DFT results

Task: estimate the r2SCAN+rVV10 result for a 5-layer stack of MoS2 in AbA BcB CaC BcB CaC stacking (sites lettered from the bottom, anions in capitals) (remark: not checked against measurements).
Answer: conduction band minimum relative to the vacuum above (at K) -4.494 eV, share of the conduction band minimum on layer 1 from the bottom 100 %, share of the conduction band minimum on layer 2 from the bottom 0.00 %, share of the conduction band minimum on layer 3 from the bottom 0.00 %, share of the conduction band minimum on layer 4 from the bottom 0.00 % and share of the conduction band minimum on layer 5 from the bottom 0.00 %

Task: estimate the r2SCAN+rVV10 result for single In atom on freestanding 1H-WSe₂ monolayer with two adjacent Se column vacancies (four Se atoms missing) (relaxed adsorption geometry) (remark: this method missed its lab check).
Answer: distance from the sheet's mid-plane 2.91 Å